Simulation summary

Task: estimate the WC result for Al incorporated on the Sn sublattice (next to 4 S and 2 Te) in monoclinic Sn3PtS6Te2 [Cm] (on 1 of 12 sublattice sites) (remark: doubtful: it includes the strain energy of another functional's geometry).
Answer: substitution energy -1.2 eV

Q: What does DFT-PBEsol give for substitutional P in diamond (carbon) (on 1 of 32 sublattice sites)?
A: The substitution energy is 6.0 eV.

Task: estimate the r2SCAN+rVV10 result for a free-standing 2D crystal of monoclinic FeTa2S6 [C2/m] (1 monolayer).
Answer: mean distance to the nearest neighbour 2.351 Å, height between the outermost atoms 3.608 Å, lattice constant a 3.287 Å and lattice constant b 17.59 Å

Q: What does DFT-HSE06 give for a neutral vacancy on the Zr sublattice in rhombohedral Zr6NO [R-3] (supercell size: 32 atoms)?
A: The density of states within about 0.4 eV of the Fermi level is 0.522 states/eV per atom.